Computed values

Within r2SCAN on r2SCAN+rVV10 geometries, the adsorbed product of the step OH* + MeSO3H → O3SMe* + H2O on hydroxylated β-Ga2O3(010), with 5.8 terminal OH and 5.8 bridging OH per nm² (coverage 0.73 per nm²) (remark: the product may have lower forms) is found to have an adsorbate-induced vacuum level shift relative to the adsorbate-free surface of -0.02 eV.

Within r2SCAN, an O atom (bonded to 1 In and 2 Ga; 3.07 Å from the defect) at an O vacancy with one H 2.6 Å away (charge -1; as H on metal; the missing O was bonded to 2 In and 1 Ga; the metals nearest to the vacant site are Ga at 1.6 Å, In at 1.9 Å, In at 2.0 Å, Ga at 3.6 Å and In at 3.7 Å) in a-InGaO (In:Ga = 1:1) (remark: such values missed their lab check; a learned potential made the glass; metals trap two of the electrons, and in HSE06 such forms are almost never as stable as charge +1) is found to have a ¹⁷O C_Q of 5.81 MHz and a ηQ of 0.22.

A Si dopant on a La site neighboring an Y dopant on a La site (Si_La–Y_La) in hexagonal La2O3 (charge +1, C1 but nearly Cs symmetry, local vibrational mode: the 4th highest of 4) was studied in r2SCAN, where its mode kinetic energy fraction on O at 1.66 Å from the defect Si atom (higher value of 2 such neighbors) equals 0.34, its mode kinetic energy fraction on O at 1.66 Å from the defect Si atom (lower value of 2 such neighbors) equals 0.24, its mode kinetic energy fraction on the defect Si equals 0.24, its modal KE fraction (O neighbour, 1.64 Å from defect Si) equals 0.14, its modal KE fraction (O neighbour, 1.67 Å from defect Si) equals 0.02 and its tilt of the defect Si atom's oscillation direction away from the c-axis equals 23 °.

Cd on In's site in zinc-blende InP [F-43m] (charge -1, atom: In with 4 P at 2.53 to 2.57 Å, 4.2 Å from the defect) was studied in HSE06 ΔSCF on r2SCAN geometries (remark: such values missed their lab check, which had only other elements; one k-point can split like atoms by about 0.3 eV), where its In 3d core-level shift relative to the perfect crystal equals -0.30 eV.

Within r2SCAN, a Ga atom (bonded to 4 O; 3.37 Å from the defect) at an O vacancy holding one H (charge +1; as H on metal; the missing O was bonded to 3 In and 1 Zn; nearest metals Zn at 1.9 Å, In at 2.1 Å, In at 2.2 Å, In at 2.8 Å and Zn at 3.0 Å) in amorphous InGaZnO_x (In/Ga/Zn molar ratio 5/1/3) (remark: such values missed their lab check; a learned potential made the glass) is found to have a ⁷¹Ga C_Q of -19.2 MHz and a ηQ of 0.56.

an O vacancy with added F near the interface of Al2O3 on InP(001) terminated by In (0.1 Å into the amorphous Al2O3 from interface 1, the upper cation-terminated (001) face of InP against Al2O3) was studied in TASK (remark: one site in one model; includes a wider rearrangement of the stack; the same calculation in HSE06 missed its lab check), where its energy of the +1/0 transition level relative to the valence-band edge of InP equals 1.11 eV.

Within HSE06 on r2SCAN geometries, an O atom (bonded to 1 In, 1 Ga and 1 Zn; 2.78 Å from the defect) at an O vacancy holding one H (charge +1; as H on metal; the missing O was bonded to 1 In and 2 Ga; nearest metals Ga at 1.8 Å, In at 1.9 Å, Ga at 2.8 Å, Ga at 3.3 Å and Ga at 3.4 Å) in amorphous InGaZnO_x (In/Ga/Zn molar ratio 2/3/1) (remark: such values missed their lab check; a learned potential made the glass) is found to have a ¹⁷O C_Q of 5.63 MHz.

Within r2SCAN+rVV10//rev-vdW-DF2, F adsorbed as a single atom on IrAl(110) with Al/Ir termination and 15.6 Al per nm² preadsorbed (surface cell area 1.02 nm²) (remark: the same calculation in rev-vdW-DF2 missed its lab check on clean surfaces; the surface itself rearranges) is found to have a chemisorption or physisorption energy (negative if bound) of -5.27 eV and a change in adsorbate binding energy from the clean surface (positive = weakened, negative = strengthened) of -0.99 eV.

Within r2SCAN+rVV10 on r2SCAN geometries, one impact of a neutral 35 eV Ar atom on clean Si(100) surface with the p(2×2) buckled-dimer reconstruction (normally incident, offset 0.1 Å from the centre of the widest interatomic gap at the top, straight-line path 2.00 Å from one Si 1.4 Å below the top and 0.10 Å from a second Si 2.7 Å below the top, Ts = 0 K, at maximum projectile force) (remark: not checked against measurements; one trajectory, not a mean) is found to have a potential energy U, with U = 0 for the slab at rest and the projectile infinitely far away of 17.71 eV.

Within ωB97X-D3(BJ), the pre-reaction complex of the gas-phase ligand exchange NiCl2 + SiH2I2 → NiClI + SiH2ClI (spin multiplicity 3) is found to have a separation of the silicon and chlorine atoms between which the reaction forms a bond of 3.23 angstrom and a Si-Cl MBO (bond formed on reaction) of 0.10.

Within HSE06-D3(BJ)//r2SCAN+rVV10, the ligand transfer O* + Hacnac → O-H* + acnac* (acnac = 4-iminopent-2-en-2-olate), which hands acnac to a top Mg atom (originally bonded to 5 O) on clean MgO(100) surface (1.41 nm² surface cell) (remark: not checked against measurements; the ligand ends on another atom) is found to have an E(product) − E(separated reactants) of -1.07 eV.

A Zn atom (bonded to 4 O; 3.38 Å from the defect) at an O vacancy holding two H (charge +2; as one H on metal and a hydroxyl; the missing O was bonded to 2 Ga and 1 Zn; nearest metals Ga at 1.8 Å, Zn at 2.2 Å, Ga at 2.9 Å, Zn at 3.1 Å and Ga at 3.2 Å) in amorphous Ga-Zn oxide (Ga:Zn = 1:1) was studied in HSE06 on r2SCAN geometries (remark: such values missed their lab check; a learned potential made the glass), where its ⁶⁷Zn quadrupolar coupling constant C_Q equals -14.2 MHz.

Within r2SCAN+rVV10, a short-circuited Ru(0001)/Hf0.5Zr0.5O2(111)/Ru(0001) capacitor with a polar Pca2_1 film (6 cation planes thick, ordered alloy, hcp Ru strained to fit the film, abrupt single-domain model, polarization counted from cubic fluorite, with Mg in place of all the outermost cations and 1 O removed for each outermost cation at its top interface, polarized toward the top interface, at the interface that the polarization points toward) (remark: not checked against measurements; the film reconstructed here) is found to have a N_contacts/A for O(film)–Ru(electrode) of 2.2 per nm², a smallest interatomic separation between film-side O and electrode-side Ru of 2.11 angstrom, a mean contact distance d(O_film–Ru_electrode) of 2.11 angstrom, a N_contacts/A for Mg(film)–Ru(electrode) of 24.3 per nm², a smallest interatomic separation between film-side Mg and electrode-side Ru of 2.70 angstrom and a mean contact distance d(Mg_film–Ru_electrode) of 3.10 angstrom.

Re hopping between interstitial positions in WN [Pm-3m] was studied in PBEsol on r2SCAN geometries (remark: not checked against measurements), where its barrier to long-range 3D migration equals 5.39 eV, its solution energy at the highest saddle point, relative to bulk Re equals 6.56 eV, its true interstitial energy above the ground-state configuration on a host lattice site equals 0.27 eV and its direct interstitial hopping barrier (no intermediate substitutional configuration) equals 9.58 eV.

Fe diffusion via vacancies in TaN [P-6m2] (on the Ta sublattice, in a pair with one Ta vacancy) was studied in r2SCAN (remark: this method missed its lab check), where its activation energy for diffusion with a frozen-in vacancy concentration equals 2.69 eV.

Within r2SCAN+rVV10 on r2SCAN geometries, interstitial Ti in organosilicate glass (SiCOH) with a CH3/Si ratio of 2/3 (charge state q = +1, electron chemical potential at midgap, average over the cells' most stable sites) (remark: not checked against measurements; the glass is a bond-switching model) is found to have a dissolution energy relative to bulk Ti of 1.27 eV and an E_sol (ref. free Ti atom) of -3.61 eV.

The reaction B-C + CH3OH → B-OCH3 + H-C of one molecule with one B-C bond in SiBCN (amorphous, 8 at% H, model formula Si28B24N54C8H10) (for cleavage of one typical 1.55 Å bond between the attacked B center with 2 N and 1 C ligands and a leaving C shared by 2 B and 2 Si at 99, 111 and 118 degrees to that bond) was studied in r2SCAN+rVV10 (remark: not checked against measurements; the glass is a bond-switching model; this glass's gap and easiest reactions may be those of defects), where its energy of the pre-reaction complex relative to the gas-phase molecule and the bare glass equals -0.81 eV.

the aqueous reduction reaction [TeOF5(OH)]²⁻ + 2 H⁺ + 2 e⁻ ⟶ [TeF5(OH)]²⁻ + H2O was studied in r2SCAN-D4/SMD//B3LYP-D4 with no outer waters (remark: the same calculation in ωB97M-V/SMD missed its lab check; the method's mean absolute error on like measurements is 0.26 V), where its standard half-cell reduction potential versus SHE equals 1.14 V.

Within PBEsol ΔSCF on r2SCAN+rVV10 geometries, a C atom (in C7H17HfN2O2; bonded to 2 H, N and C; one of 2 alike) of the adsorbed product of the step O-Hf(NEtMe)3* + HCOOH → O-Hf(NEtMe)2(O2CH)* + HNEtMe (earlier: Hf(NEtMe)4 binds at O-H and loses NEtMe as HNEtMe) on α-cristobalite SiO2(101) with 4.9 single silanols per nm² (coverage 0.61 per nm²) (remark: its lab check passed, but had no case like this; the product may have lower forms) is found to have a C 1s binding energy (referenced to the vacuum level of the adsorbate-free surface, calibrated to one measured line) of 290.86 eV.

Within PBE0-D3(BJ)//ωB97X-D3(BJ), the gas-phase dissociative ionization e⁻ + Ge(NMe2)3 → Ge(NMe2)2 + NMe2⁺ (rearranged) + 2 e⁻ (remark: not checked against measurements) is found to have a 0 K thermochemical threshold energy of 6.95 eV.

A Si dangling bond (backed by two Si and one Ge, a model of the Pb1 centre) with added NH2 near the interface of SiO2/Si0.75Ge0.25(001) strained to Si (z = 1.0 Å into Si0.75Ge0.25, with z = 0 at interface 1) was studied in r2SCAN (remark: one site in one model; shallow levels aren't counted; a lower structure may be missing; the passivant also bonds to other atoms; its depth differs with its charge), where its stable charge state for EF from EV to EC in Si0.75Ge0.25 equals 0.00 e.

Within r2SCAN with semicore states, an O atom (bonded to 2 Ga and 2 Zn at 1.91 to 2.10 Å) in amorphous InGaZnO_x (In/Ga/Zn molar ratio 1/1/4) (quenched, defect-free, sample ID 6) (remark: such values missed their lab check; a learned potential made the glass) is found to have a ¹⁷O C_Q of 1.64 MHz.

A surface O atom (bonded to Hf, and to C of the adsorbate; 0.2 Å above the adsorbate-free surface's top heavy atom) beside intact adsorbed hexafluoroacetylacetone (enol) on bare monoclinic HfO2(001) (coverage 0.95 per nm²) was studied in PBEsol ΔSCF on r2SCAN+rVV10 geometries (remark: its lab check passed, but had no case like this; the surface is metastable, as it has a lower form; at best metastable, as a reacted form is lower; a bond of the surface opens), where its O 1s binding energy (referenced to the vacuum level of the adsorbate-free surface, calibrated to one measured line) equals 537.09 eV and its binding energy offset of the oxygen 1s photoemission peak from the substrate's own peak equals 0.91 eV.

V_Al near the SiO2/Al0.25Ga0.75N interface on the polar faces of Al0.25Ga0.75N (3.1 Å into the Al0.25Ga0.75N from interface 1, the metal face, (0001), of Al0.25Ga0.75N against SiO2, site bonded to 4 N) was studied in HSE06 (remark: one site in one model; the defect moves or rebonds away from this site; not converged with the cell's size; a broken-symmetry spin state; this method missed its lab check), where its defect effective U parameter centered on charge state +2 equals -0.64 eV.